Simulation summary

| compound | symmetry | system | functional | result |
|---|---|---|---|---|
| ordered NbWS1.5Se2.5 | Pm | I_Se center (site 1 of 5), substitution level 1/10 | r²SCAN+D3(BJ) | unit-cell edge length a 5.793 angstrom; b lattice parameter 3.350 angstrom; c-axis lattice parameter 12.82 angstrom; average bond length at the dopant site (3 nearest neighbors) 2.769 angstrom; relative change in volume per atom 1.613 % |
| V12Al3Sn | Pmmm | - | DFT-r2SCAN | unit-cell edge length a 4.855 angstrom; b lattice parameter 4.864 angstrom; c-axis lattice parameter 9.497 angstrom |
| Mg3MoO6 | R-3 | - | DFT-r2SCAN | unit-cell edge length a 8.607 angstrom; c-axis lattice parameter 10.12 angstrom |
| GaAlBP3 | P3m1 | - | DFT-r2SCAN | unit-cell edge length a 3.633 angstrom; c-axis lattice parameter 18.32 angstrom |
| CaO2 | C2/c | - | DFT-r2SCAN | unit-cell edge length a 7.086 angstrom; b lattice parameter 3.557 angstrom; c-axis lattice parameter 6.690 angstrom |
| Ru2Al3 | I4/mmm | - | DFT-r2SCAN | unit-cell edge length a 3.075 angstrom; c-axis lattice parameter 14.30 angstrom |
| ordered Ga0.625Al0.375Te0.375Se0.625 | P3m1 | In_Ga center (site 4 of 5), substitution level 1/15 | r²SCAN+D3(BJ) | unit-cell edge length a 3.887 angstrom; average bond length at the dopant site (4 nearest neighbors) 2.636 angstrom; relative change in volume per atom 0.733 % |
| InGa5As4Sb2 | P3m1 | Ge substituting for Ga (site 5 of 5), 1 in 15 | DFT-r2SCAN | unit-cell edge length a 4.185 angstrom; c-axis lattice parameter 20.52 angstrom; average bond length at the dopant site (4 nearest neighbors) 2.602 angstrom; relative change in volume per atom 0.724 % |